DFT results

formula & space group & method & result & measured \\
\hline
Pt$_{7}$InBi$_{2}$P$_{2}$ & I4/mmm, tetragonal & r²SCAN & electric field gradient (EFG) V$_{zz}$ at indium nuclei 2.72 ×10²¹ V/m²; asymmetry parameter of the electric field gradient at In 0.00; In NQCC (absolute value) 50.8 MHz; In NQR frequency ν$_{NQR}$ (highest line) 8.46 MHz; electric field gradient (EFG) V$_{zz}$ at bismuth nuclei -21.8 ×10²¹ V/m²; asymmetry parameter of the electric field gradient at Bi 0.00 & - \\
MgCoF$_{5}$ & Immm, orthorhombic & r2SCAN+U & ΔE to next VB (same spin) 0.01 eV & - \\
KSb$_{2}$Se$_{4}$ & P$\bar{1}$, triclinic & r2SCAN with spin–orbit coupling & spin splitting ΔE$_{VB}$ 0.00 meV; valence-band spin-splitting strength α$_{v}$ 0.00 eV Å; conduction-band spin splitting 0.00 meV; conduction-band spin-splitting coefficient α 0.00 eV Å & - \\
Na$_{2}$MnSn$_{2}$S$_{6}$ & C2/m, monoclinic & r²SCAN & average QTAIM atomic volume of Na 9.6 Å^3; average QTAIM atomic volume of Mn 11.7 Å^3; average QTAIM atomic volume of Sn 14.4 Å^3; average QTAIM atomic volume of S 30.4 Å^3 & - \\
LiGdNiGe & F-43m & HSE06 & calculated smallest direct band-gap energy E$_{g}$,dir 1.22 eV & - \\
IrPt$_{3}$Ge$_{4}$ & Pm, monoclinic & r²SCAN & K$_{0}$ 173 GPa & - \\
C10H21Br2N3 & P21 & r2SCAN+rVV10 & slope of E$_{g}$ versus pressure 72.3 meV/GPa; calculated band gap volume deformation potential -0.79 eV; calculated V(∂E$_{g}$^dir/∂V) -0.86 eV; hydrostatic bulk modulus 11.0 GPa & - \\
SrMnCl4 & I41/amd & r2SCAN+U+rVV10 & ΔE to next VB (same spin) 0.00 eV & - \\
C$_{14}$H$_{14}$O$_{5}$ & P$\bar{1}$, triclinic & r2SCAN+rVV10 shifted to the HSE06 gap & index of refraction at 589 nm for light polarized 56° from the c-axis 1.57; principal refractive index at 589 nm (46° from a) 1.80; index of refraction at 589 nm for light polarized 37° from the c-axis 2.47 & - \\
Cs$_{3}$FeCl$_{5}$ & I4/mcm, tetragonal & HSE06 & calculated E$_{g}$ 3.63 eV & - \\
As2Se3 & Pnma & r2SCAN+rVV10 shifted to the HSE06 gap & static index of refraction (electronic only) 3.86; high-frequency dielectric constant ε$_{∞}$ 14.9; RI at 589 nm 4.91; birefringence Δn at long wavelengths 0.920; birefringence Δn at 589 nm 1.839; energy at which direct absorption first reaches 1 per micrometre 1.39 eV & As2Se3 (amorphous): refractive index 2.796 (at 4000 nm); As2Se3 (phase not stated): electronic permittivity 10.5 (along a, 300 K) \\
ordered Ta$_{0.5}$Nb$_{0.5}$Mn & P4/mmm, tetragonal & r²SCAN & K$_{0}$ 243 GPa & - \\
Pt2SbS4 & I41/a & r²SCAN & stiffness matrix element C$_{16}$ 20.3 GPa & - \\
FrGaH3 & C2/m & r²SCAN & m$_{e}$* (DOS) 0.64 mₑ; N$_{c}$ at 300 K 1.3e+19 cm^-3; energy distance from the lowest conduction band to the next 1.10 eV; effective hole mass 2.6 mₑ; hole DOS mass m$_{dh}$ 3.3 mₑ; effective density of states in the valence band at 300 K 1.5e+20 cm^-3 & - \\
Sr2IrSi & Amm2 & r²SCAN & N(E$_{F}$) 0.44 per eV per atom & - \\
MgCd$_{2}$(PO$_{4}$)$_{2}$ & P$\bar{1}$, triclinic & HSE06 & calculated E$_{g}$ 4.85 eV & - \\
CeEuAgSi3 & Fmmm & r²SCAN & average QTAIM atomic volume of Ce 22.0 Å^3; average QTAIM atomic volume of Eu 20.1 Å^3; average QTAIM atomic volume of Ag 23.4 Å^3; average QTAIM atomic volume of Si 22.1 Å^3 & - \\
Tl$_{2}$SeS$_{2}$ & Cmc2$_{1}$, orthorhombic & r2SCAN+rVV10 & m$_{e}$* (DOS) 0.62 mₑ; N$_{c}$ at 300 K 1.2e+19 cm^-3; energy distance from the lowest conduction band to the next 0.40 eV; effective hole mass 1.0 mₑ; hole DOS mass m$_{dh}$ 1.9 mₑ; effective density of states in the valence band at 300 K 6.5e+19 cm^-3 & - \\
Fe$_{4}$Pd$_{5}$Au & P4/mmm, tetragonal & r²SCAN & K$_{0}$ 174 GPa & - \\
InGeMoO$_{6}$ & P4$_{2}$nm, tetragonal & r2SCAN+U & In 5s electron count per atom (filled states) 0.5; centre of gravity of the occupied In 5s states with respect to the top of the valence band -5.63 eV; In 5p electron count per atom (filled states) 0.7; centre of gravity of the occupied In 5p states with respect to the top of the valence band -4.16 eV; Ge 4s electron count per atom (filled states) 0.6; centre of gravity of the occupied Ge 4s states with respect to the top of the valence band -8.12 eV & - \\
Sr2CrBr6 & P21/c & r2SCAN+U+rVV10 & net spin moment 0.44 μB per atom & - \\
CdVF$_{6}$ & P$\bar{1}$, triclinic & r2SCAN+U & G 15.9 GPa; Young's modulus of elasticity 37.6 GPa; negative ratio of transverse to axial strain 0.18; mass density 4.19 g/cm3; hydrostatic bulk modulus 16.8 GPa; universal anisotropy index A^U 4.6 & - \\
Sr$_{2}$ZnSn$_{3}$ & Pmm2, orthorhombic & r²SCAN & reflectivity (450 nm) 46 %; reflectivity (550 nm) 47 %; reflectivity (633 nm) 41 %; reflectivity (650 nm) 40 % & - \\
Cu$_{2}$FeGaO$_{4}$ & P$\bar{3}$m1, trigonal & r2SCAN+U shifted to the HSE06 gap & static index of refraction (electronic only) 2.41; high-frequency dielectric constant ε$_{∞}$ 5.82; RI at 589 nm 3.02; birefringence Δn at long wavelengths 0.182; birefringence Δn at 589 nm 0.524; energy at which direct absorption first reaches 1 per micrometre 1.94 eV & - \\